Task: estimate the r²SCAN+rVV10 result for the reaction Si-O + HBr → Si-Br + H-O of one molecule with one Si-O bond in amorphous SiO2 of ordinary density, built by bond switching (at one 1.62 Å bond picked for a low transition state, with the attacked Si bonded to 4 O, and the leaving O to 2 Si at an angle of 122° to the bond) (remark: this method missed its lab check on reaction energies; the glass is a bond-switching model; the attacked bond doesn't fully break).
Answer: change in Gibbs free energy on reaction at 1 bar per gaseous species and 25 °C 0.95 eV, change in Gibbs free energy on reaction at 1 bar per gaseous species and 400 °C 1.55 eV and change in Gibbs free energy on reaction at 1 bar per gaseous species and 900 °C 2.32 eV

Q: What does r²SCAN+rVV10 give for the reaction La-O + HCl → La-Cl + H-O of one molecule with one La-O bond in non-crystalline La₂Si₂O₇ (for cleavage of one typical La–O bond of length 2.64 Å, La center bound to 8 O, departing O bound to 1 Si and 3 La, angles at O of 94°, 98° and 113° to the bond) (remark: this method missed its lab check on reaction energies; a learned potential made the glass; other bonds change too; the search is unsure in glasses with a metal; the molecule falls apart with no barrier; the attacked bond doesn't fully break)?
A: The change in Gibbs free energy on reaction at 1 bar per gaseous species and 25 °C is 0.14 eV, the change in Gibbs free energy on reaction at 1 bar per gaseous species and 400 °C is 0.76 eV and the change in Gibbs free energy on reaction at 1 bar per gaseous species and 900 °C is 1.56 eV.